When RbCsS (F-43m) is calculated with r2SCAN, the calculated smallest direct gap is 2.80 eV.
When Ir2Hf2GeSe (P-4m2) is calculated with r2SCAN+rVV10, the E_form is -0.85 eV/atom.
When PdSrH3 (Pm-3m) (ISPIN = 1) is calculated with r2SCAN, the volume is 11.2 Å3/atom.
We ran r2SCAN on TmSF (P6_3/mmc) and found that its E_form is -3.33 eV/atom.
When MgSr2H6 (P-3m1) is calculated with HSE06, the calculated smallest direct gap is 4.14 eV.
When In3Te (Pm-3m) is calculated with r2SCAN+rVV10, the ρ is 6.81 g/cm^3, the energy relative to competing phases is 152 meV per atom, the atomization energy per atom is 2.68 eV/atom and the DOS at EF is 0.48 per eV per atom.
When CdTl2SiTe4 (I-42m) is calculated with r2SCAN+rVV10, the static εr is 24.3.
We ran r2SCAN on Ir3Tc (P6_3/mmc) and found that its E_form is -0.17 eV/atom.
When Bi2Au2Cs (I4/mmm) is calculated with PBE, the ρ is 9.65 g/cm^3, the energy relative to competing phases is 25 meV per atom, the atomization energy per atom is 2.55 eV/atom and the DOS at EF is 0.44 per eV per atom.
When SrCa2Sb2 (P-3m1) is calculated with r2SCAN+rVV10, the me* is 0.66 m_0.
When TaLiOF4 (Pnma) is calculated with r2SCAN, the net magnetization is 0.00 μB per atom.
In experiments on TaS2 (phase not stated), the formation enthalpy is -354 kJ/mol (298.15 K). When tantalum disulfide (P3m1) is calculated with r2SCAN+rVV10, the E_form is -1.20 eV/atom.
We ran PBEsol against the same structure on GaPt (P2_13) (compare: structure) and found that its PBEsol total energy minus that of the lower structure in the attempt's report is -26 meV per atom.
When SrBaNBr (R-3m) is calculated with r2SCAN+rVV10 (remark: without LO-TO splitting), the highest optical phonon frequency at Γ is 430 cm⁻¹.
We ran r2SCAN on lutetium niobate (P2/c) and found that its volume is 11.8 Å3/atom.
When Na2CaAu3 (P-3m1) is calculated with r2SCAN, the ρ is 8.51 g/cm^3, the atomization energy per atom is 2.93 eV/atom and the DOS at EF is 0.225 per eV per atom.
We ran r2SCAN+rVV10 on SnBaS2 (P2_1/c) and found that its lowest zone-centre optical mode frequency is 24 cm⁻¹ and its frequency of the highest optical mode at the Γ point (LO–TO splitting included) is 308 cm⁻¹.
We ran r2SCAN on SnCaP2Se6 (Pc) and found that its ρ is 4.43 g/cm^3, its energy relative to competing phases is 9 meV per atom and its atomization energy per atom is 3.40 eV/atom.
When NH4In2I3 (P3m1) is calculated with r2SCAN, the net magnetization is 0.00 μB per atom.
When Zr3AsSe3 (Cm) is calculated with r2SCAN, the net magnetization is 0.00 μB per atom.
We ran PBEsol on InTh3N (Pm-3m) and found that its intrinsic resistivity at 300 K is 23.6 μΩ·cm.
When V6ReGa (Pm-3) is calculated with r2SCAN, the intrinsic resistivity at 300 K is 47.2 μΩ·cm.
We ran PBEsol on Hf2CBi (P63/mmc) and found that its intrinsic resistivity at 300 K is 15.2 μΩ·cm.
When LiB2C2 (P-3m1) is calculated with r2SCAN, the E_form is -0.04 eV/atom.